Formula & Space group & System & Functional & Result \\
\hline
ZrPd6Bi & P4/mmm & Cd substituting for Bi, 1 in 4 & DFT (r2SCAN) & lattice constant a 4.031 angstrom; c-axis length 8.090 angstrom; average of the 12 shortest interatomic distances from the doping site 2.866 angstrom; relative change in volume per atom -1.245 % \\
PdNi3In6 & No. 156 & neutral vacant In site (Va_In) (site 4 of 6), 30-atom supercell & DFT-PBEsol & DOS near EF (about ±0.4 eV) 0.404 states/eV per atom \\